DFT results

| formula | space group | method | remark | mixing energy relative to Pd and Cu in the Fm-3m structure [meV atom⁻¹] |
|---|---|---|---|---|
| CuPd3 | Pm-3m | GGA-PBE | doubtful: it includes the strain energy of another functional's geometry | -70.67 |